First-principles data

## Ca2MgNAs in P4/mmm
PET-OMAD-S (machine-learned potential) results
frequency of the lowest Γ-point optical mode (negative values denote imaginary frequencies): 24.22 1/cm

## ThSe2Cl2 in C2/m, (001) in-plane biaxial strain of -3%
r²SCAN+D3(BJ) results
volume per atom: 28 A^3/atom

## ScGeSbTe4 in R3m, (0001) in-plane biaxial strain of -1.5%
r²SCAN+rVV10 results
out-of-plane strain ε⊥ for the (0001) orientation: 1.598 %

## B19 VPt, uniaxial strain ε = -1.6% along [010]
DFT-PBEsol results
remark: without LO-TO splitting
ω_max(Γ): 266 1/cm

## Sc2AlN3 in C2/m
DFT-PBEsol results
frequency of the lowest Γ-point optical mode (negative values denote imaginary frequencies): 161.4 1/cm
directionally averaged lattice thermal conductivity κL at room temperature: 10.64 W/(m K)
mean phonon thermal conductivity κph at room temperature, excluding phonon-isotope scattering: 10.65 W/(m K)

## La2TiNbGe2 in P-4m2
DFT-PBEsol results
remark: without LO-TO splitting
ω_max(Γ): 264 1/cm

## CsRb2NbSe3Te in Cm, uniaxial strain ε = +1% along [010]
DFT-HSE06 results
cell parameter a: 9.095 Å
unit-cell edge length b: 10.98 Å
unit-cell edge length c: 7.771 Å
ρ: 3.861 g/cm3
mean nearest-neighbour distance: 2.831 Å
minimum first-shell coordination distance d_min of Rb: 3.404 Å

## ilmenite-type MgTiO3
DFT-HSE06 results
calculated smallest valence-to-conduction band gap at the same k-point: 5.328 eV
measured: band gap = 3.7 eV (geikielite)